Computed values

Q: What does r2SCAN+rVV10 give for the cesium platinum arsenide Cs2PtAs in Amm2, No. 38?
A: The avg. Bader charge (Cs) is 0.71 e, the avg. Bader charge (Pt) is -0.76 e and the avg. Bader charge (As) is -0.65 e.

Q: What does DFT-r2SCAN give for intermetallic La2ZnAl3 in Fmmm, No. 69?
A: The avg. Bader charge (La) is 1.31 e, the avg. Bader charge (Zn) is -1.02 e and the avg. Bader charge (Al) is -0.53 e.

Q: What does r2SCAN+rVV10 give for Bi3Br7S in P3m1, No. 156?
A: The avg. Bader charge (Bi) is 1.47 e, the avg. Bader charge (S) is -0.81 e and the avg. Bader charge (Br) is -0.51 e.

Task: estimate the r2SCAN+U result for Cr2CuO14P4 in P21/c, No. 14.
Answer: avg. Bader charge (Cu) 1.29 e, avg. Bader charge (Cr) 2.03 e, avg. Bader charge (P) 3.90 e and avg. Bader charge (O) -1.50 e

Q: What does DFT-r2SCAN give for intermetallic NbAl2 in Cmcm, No. 63?
A: The avg. Bader charge (Nb) is -0.24 e and the avg. Bader charge (Al) is 0.12 e.

Task: estimate the r2SCAN+rVV10 result for the palladium tin selenide PdSnSe4 in P2/m, No. 10.
Answer: avg. Bader charge (Pd) 0.32 e, avg. Bader charge (Sn) 1.34 e and avg. Bader charge (Se) -0.41 e

Task: estimate the DFT-r2SCAN result for intermetallic Ba3PdPt in C2/m, No. 12.
Answer: avg. Bader charge (Ba) 1.02 e, avg. Bader charge (Pd) -1.40 e and avg. Bader charge (Pt) -1.63 e

Task: estimate the r2SCAN+rVV10 result for C4H8CaO10P2 in P2/c, No. 13.
Answer: avg. Bader charge (Ca) 1.68 e, avg. Bader charge (H) 0.39 e, avg. Bader charge (C) 0.50 e, avg. Bader charge (P) 3.67 e and avg. Bader charge (O) -1.41 e

Task: estimate the r2SCAN+U result for the cerium plutonium oxide Ce4Pu3O12 in P-1, No. 2.
Answer: avg. Bader charge (Ce) 2.22 e, avg. Bader charge (Pu) 2.34 e and avg. Bader charge (O) -1.33 e

Q: What does DFT-r2SCAN give for intermetallic ZrIrAl in Amm2, No. 38?
A: The avg. Bader charge (Zr) is 1.50 e, the avg. Bader charge (Ir) is -2.41 e and the avg. Bader charge (Al) is 0.91 e.

Task: estimate the DFT-r2SCAN result for YIn4 in Imma.
Answer: avg. Bader charge (Y) 1.50 e and avg. Bader charge (In) -0.37 e

Task: estimate the DFT-r2SCAN result for Pt5Cu2 in C2/c.
Answer: avg. Bader charge (Pt) -0.17 e and avg. Bader charge (Cu) 0.43 e

Q: What does r2SCAN+U give for the cesium cerium chloride CsCeCl4 in Cmcm, No. 63?
A: The avg. Bader charge (Cs) is 0.90 e, the avg. Bader charge (Ce) is 2.11 e and the avg. Bader charge (Cl) is -0.75 e.

Task: estimate the DFT-r2SCAN result for the scandium titanium zinc nitride Sc2Ti4Zn3N3 in C2/c, No. 15.
Answer: avg. Bader charge (Sc) 1.60 e, avg. Bader charge (Ti) 1.42 e, avg. Bader charge (Zn) -1.04 e and avg. Bader charge (N) -1.92 e

Task: estimate the r2SCAN+rVV10 result for C12H14ClNO2S in P-1, No. 2.
Answer: avg. Bader charge (C) 0.25 e, avg. Bader charge (H) 0.05 e, avg. Bader charge (O) -1.18 e, avg. Bader charge (N) -1.32 e, avg. Bader charge (S) 0.20 e and avg. Bader charge (Cl) -0.26 e

Task: estimate the r2SCAN+rVV10 result for C8H6N2 in P212121, No. 19.
Answer: avg. Bader charge (C) 0.26 e, avg. Bader charge (H) 0.08 e and avg. Bader charge (N) -1.26 e

Task: estimate the r2SCAN+rVV10 result for the lithium thallium lanthanum bromide LiTl2LaBr6 in P21/c, No. 14.
Answer: avg. Bader charge (Li) 0.92 e, avg. Bader charge (Tl) 0.70 e, avg. Bader charge (La) 2.00 e and avg. Bader charge (Br) -0.72 e

Task: estimate the DFT-r2SCAN result for Cu3AmS3 in P-31m.
Answer: avg. Bader charge (Cu) 0.50 e, avg. Bader charge (Am) 1.56 e and avg. Bader charge (S) -1.02 e

Q: What does DFT-r2SCAN give for Pd5GaBi in P4/mmm?
A: The avg. Bader charge (Pd) is -0.24 e, the avg. Bader charge (Ga) is 0.70 e and the avg. Bader charge (Bi) is 0.50 e.

Q: What does DFT-r2SCAN give for the strontium iridium palladium silicide SrIrPdSi2 in I-4m2, No. 119?
A: The avg. Bader charge (Sr) is 1.39 e, the avg. Bader charge (Ir) is -1.46 e, the avg. Bader charge (Pd) is -0.71 e and the avg. Bader charge (Si) is 0.40 e.

Task: estimate the r2SCAN+U+rVV10 result for KZnCrCl6 in P-31c.
Answer: avg. Bader charge (K) 0.88 e, avg. Bader charge (Zn) 1.24 e, avg. Bader charge (Cr) 1.68 e and avg. Bader charge (Cl) -0.63 e

Q: What does DFT-r2SCAN give for the cerium neodymium promethium nitride Ce3Nd4PmN8 in R-3m, No. 166?
A: The avg. Bader charge (Ce) is 1.85 e, the avg. Bader charge (Nd) is 1.77 e, the avg. Bader charge (Pm) is 1.80 e and the avg. Bader charge (N) is -1.80 e.

Task: estimate the DFT-r2SCAN result for intermetallic MgHfCoRh in F-43m, No. 216.
Answer: avg. Bader charge (Mg) 1.58 e, avg. Bader charge (Hf) 1.48 e, avg. Bader charge (Co) -1.05 e and avg. Bader charge (Rh) -2.02 e

Q: What does DFT-r2SCAN give for SmCo2B2 in I4/mmm?
A: The avg. Bader charge (Sm) is 1.61 e, the avg. Bader charge (Co) is -0.19 e and the avg. Bader charge (B) is -0.62 e.